Calculated properties

When Cr8MnNi3 in C2/m, no. 12 is calculated with DFT-r2SCAN, the density is 7.21 g cm⁻³, the energy relative to competing phases is 78 meV per atom, the atomisation energy per atom is 3.75 eV per atom and the electronic DOS g(EF) is 0.37 per eV per atom.
When the (0001) surface of trigonal hafnium molybdate in P-31c, no. 163 is calculated with DFT-r2SCAN, the surface energy σ is 0.1 J m⁻².
When a neutral O vacancy in Ca2MoTeO8 in P2 (O-rich) is calculated with DFT-r2SCAN, the formation energy E_f is 2.1 eV.
We ran DFT-r2SCAN on ZrTa2Be2C4 in R-3m, no. 166 and found that its density is 9.46 g cm⁻³, its energy relative to competing phases is 41 meV per atom, its atomisation energy per atom is 7.24 eV per atom and its electronic DOS g(EF) is 0.21 per eV per atom.
When Zr3GaN in Cmcm, no. 63 is calculated with DFT-r2SCAN, the net magnetic moment μ is 0.0 μB per atom.
When wurtz-stannite Cu2MgSiS4 is calculated with the study of doping limits (r2SCAN, against HSE06's band edges), the lowest Fermi level attainable by p-type doping, referenced to the VBM is 0.21 eV and the n-type dopability limit below the conduction-band minimum (CBM) is 1.93 eV.
When the (10-10) surface of Ba2PdPt in P-3m1, no. 164 is calculated with DFT-r2SCAN, the work function φ is 1.8 eV.
When Ba4Mn4(P2NO6)(P2O7)3 in P1, no. 1 is calculated with r2SCAN+U, the calculated band gap is 1.0 eV.
We ran DFT-HSE06 on Ge3Mo2O12 in P21/c, no. 14 and found that its calculated smallest direct band-gap energy Eg,dir is 2.41 eV and its calculated SOC-corrected band gap is 2.41 eV.
We ran DFT-r2SCAN on Co18Pt6Cu3Si in P-3m1, no. 164 and found that its elastic shear modulus is 89 GPa and its Young's modulus is 235 GPa.
We ran r2SCAN+rVV10 on NaTbMgHf2B5 in P-3m1, no. 164 and found that its density is 7.19 g cm⁻³, its energy relative to competing phases is 44 meV per atom and its electronic DOS g(EF) is 0.25 per eV per atom.
When Mg2TiO4 in P4122 is calculated with DFT-HSE06, the calculated smallest direct band-gap energy Eg,dir is 5.23 eV.